Calculated properties

According to DFT (PBEsol), a (11-20)-oriented surface of NiAg in P-6m2, no. 187 (6.7 Å thick layer) has a work function of 4.47 eV.
According to DFT (PBE), a (001)-oriented surface of Th2S3-type Ti2O3 in Pnma, no. 62 (8.1 Å thick layer) has a work function of 3.40 eV. When Ti2O3 (R-3c) is measured, the work function is 3.9 eV (single crystal, (10-12) face, UHV cleaved).
According to DFT (PBEsol), a (010)-oriented surface of HfTaSi in Amm2, no. 38 (7.1 Å thick layer) has a work function of 4.56 eV.
According to DFT (PBE), the (110) surface of NbO in Pm-3m (13.8 Å film) has a work function of 3.25 eV.
According to DFT (PBEsol), a film, in (100) orientation, of TiSi (with a thickness of about 11 Å) has a work function of 3.92 eV.
According to DFT (PBEsol), the (111) surface of YSn3 in Pm-3m (10.6 Å film) has a work function of 3.97 eV.
According to DFT-LDA, a (010)-oriented surface of MnCoSi in Pnma, no. 62 (5.3 Å thick layer) has a work function of 5.00 eV.
At the DFT (PBE) level, the (010) surface of Hf3WO8 in Cmmm (6.9 Å film) shows a work function of 3.26 eV.
According to optB86b-vdW, the (001) surface of fcc Ir in Fm-3m (15.3 Å film) has a work function of 5.77 eV. As measured, it has a work function of 5.67 eV (fcc, single crystal, (001) face).
At the DFT (PBEsol) level, a (11-20)-oriented surface of CoPdNi in P3m1, no. 156 (7.8 Å thick layer) shows a work function of 4.64 eV.
At the DFT (PBEsol) level, a (11-20)-oriented surface of IrCoSi4 in R-3m, no. 166 (7.7 Å thick layer) shows a work function of 4.95 eV.
At the DFT (PBEsol) level, the (11-20) surface of TaNb2N3 in P-6m2 (7.3 Å film) shows a work function of 4.24 eV.
At the r2SCAN meta-GGA level, a (101)-oriented surface of SrCo2As2 in I4/mmm, no. 139 (11.1 Å thick layer) shows a work function of 4.31 eV.
According to DFT (PBEsol), a (0001)-oriented surface of C40 TaSi2 in P6422, no. 181 (8.7 Å thick layer) has a work function of 4.25 eV. Experimentally, TaSi2 (P6222) has a work function of 4.71 eV (298 K).
At the HSE06 hybrid DFT level, an isolated sheet of GeBi2Te4 in R3m, no. 160 (2-layer slab) (remark: doubtful: the step to a band edge, which was taken from another method's bands, may not hold here) shows a work function of 4.38 eV.
According to optB86b-vdW, a (100)-oriented surface of Ti2PtPdSi2 in Pmn21, no. 31 (3.8 Å thick layer) has a work function of 4.66 eV.